Compound	System	Functional	Remark	SAM thickness (uncoated surface's top atom to molecules' top atom, H atoms excluded) [Å]
clean Cu(100)	ordered monolayer of the phosphonic acid C4H11O3P (R-PO(OH)2 → RPO3H* + ½ H2, R = butyl), surface density 4.51 molecules per nm², 2 in each cell	rev-vdW-DF2	this kind of calculation missed its lab check	7.2